Compound  System  Theory  Remark  Result
amorphous InGaZnO4 generated with a cooling rate of 270 K/ps  Zn atom (bonded to 5 O; to 4 O without the defect; 2.39 Å from the defect) at interstitial H (charge +1; as a hydroxyl; nearest metals Zn at 2.3 Å, Zn at 2.4 Å, Ga at 2.5 Å, Ga at 2.8 Å and In at 3.2 Å)  HSE06 on r²SCAN geometries  such values missed their lab check; a learned potential made the glass  ⁶⁷Zn quadrupole coupling constant (C_Q) -17.0 MHz
amorphous Ga-Zn-O with Ga:Zn = 2:1  Zn atom (bonded to 4 O and 1 H; to 4 O without the defect; 1.88 Å from the defect) at an O vacancy holding one H (charge +1; as H on metal; the missing O was bonded to 2 Ga and 1 Zn; nearest metals Ga at 1.8 Å, Zn at 2.0 Å, Ga at 2.5 Å, Zn at 3.1 Å and Ga at 3.3 Å)  HSE06 on r²SCAN geometries  such values missed their lab check; a learned potential made the glass  ⁶⁷Zn quadrupole coupling constant (C_Q) 16.7 MHz
amorphous multicomponent oxide with In, Ga and Zn cations in a mole ratio of 2:1:1  Zn atom (bonded to 4 O at 1.91 to 2.01 Å), pristine structure from quench run 1  HSE06 on r²SCAN geometries  such values missed their lab check; a learned potential made the glass; the sign means little, as η is near 1  ⁶⁷Zn quadrupole coupling constant (C_Q) -8.7 MHz
amorphous multicomponent oxide with In, Ga and Zn cations in a mole ratio of 2:1:2  Zn atom (bonded to 4 O; 3.79 Å from the defect) at an O vacancy holding one H (charge -1; as H on metal; the missing O was bonded to 2 In and 2 Zn; nearest metals Zn at 2.0 Å, In at 2.1 Å, In at 2.3 Å, Zn at 2.4 Å and Ga at 2.7 Å)  DFT (r2SCAN)  such values missed their lab check; a learned potential made the glass; it may ionize in a larger cell; metals trap two of the electrons, and in HSE06 such forms are almost never as stable as charge +1  ⁶⁷Zn quadrupole coupling constant (C_Q) 14.7 MHz; asymmetry parameter of the nuclear quadrupole interaction 0.45
amorphous In-Ga-Zn oxide (In:Ga:Zn = 2:1:3)  Zn atom (bonded to 4 O; to 3 O without the defect; 2.38 Å from the defect) at interstitial H (charge -1; as a hydroxyl; nearest metals Zn at 2.4 Å, Ga at 2.5 Å, In at 2.7 Å, In at 2.7 Å and In at 2.7 Å)  HSE06 on r²SCAN geometries  such values missed their lab check; a learned potential made the glass; metals trap two of the electrons, and in HSE06 such forms are almost never as stable as charge +1; includes a lasting rearrangement of the glass  ⁶⁷Zn quadrupole coupling constant (C_Q) -13.4 MHz
amorphous In-Zn oxide (In:Zn = 1:1)  Zn atom (bonded to 4 O; 2.25 Å from the defect) at interstitial H (charge +1; as a hydroxyl; nearest metals Zn at 2.2 Å, Zn at 2.3 Å, In at 2.4 Å, Zn at 2.8 Å and In at 2.9 Å)  DFT (r2SCAN)  such values missed their lab check; a learned potential made the glass  ⁶⁷Zn quadrupole coupling constant (C_Q) 17.8 MHz; asymmetry parameter of the nuclear quadrupole interaction 0.73
amorphous multicomponent oxide with In, Ga and Zn cations in a mole ratio of 1:1:4  Zn atom (bonded to 3 O and 1 H; to 4 O without the defect; 1.73 Å from the defect) at an O vacancy holding two H (charge 0; as two H on metals; the missing O was bonded to 1 Ga and 2 Zn; nearest metals Zn at 1.8 Å, Zn at 1.9 Å, Ga at 2.4 Å, Zn at 3.3 Å and Ga at 3.3 Å)  DFT (r2SCAN)  such values missed their lab check; a learned potential made the glass  ⁶⁷Zn quadrupole coupling constant (C_Q) -15.7 MHz; asymmetry parameter of the nuclear quadrupole interaction 0.72
amorphous multicomponent oxide with In, Ga and Zn cations in a mole ratio of 5:1:3  Zn atom (neighbours O at 1.93, 1.94 and 2.04 Å; H at 1.64 Å; nearest metal In at 2.75 Å; 1.64 Å from the defect) at an O vacancy holding one H (charge -1; as H on metal; the missing O was bonded to 3 In and 1 Zn; nearest metals In at 1.9 Å, Zn at 2.3 Å, In at 2.3 Å, In at 2.5 Å and In at 3.7 Å)  HSE06 on r²SCAN geometries  such values missed their lab check; a learned potential made the glass; it may ionize in a larger cell; metals trap two of the electrons, and in HSE06 such forms are almost never as stable as charge +1  ⁶⁷Zn quadrupole coupling constant (C_Q) 15.8 MHz; asymmetry parameter of the nuclear quadrupole interaction 0.44